First-principles data

monoclinic NiCu5Al4 [Cm]; r²SCAN; volume per atom 13.1 Å³ per atom
cubic MgAg2Cu [Fm-3m], (110) slab, 11.1-Å-thick slab; PBEsol; electron work function 4.33 eV
Fe6AlSi [P4/mmm], Ge substituting for Si, 1 in 4; PET-OMat-S (machine-learned potential); substitution energy 0.66 eV
CsRbCdHgSb2 [P3m1], neutral Rb vacancy, 24-atom cell, from the pure elements; r²SCAN; formation energy E_f 2.43 eV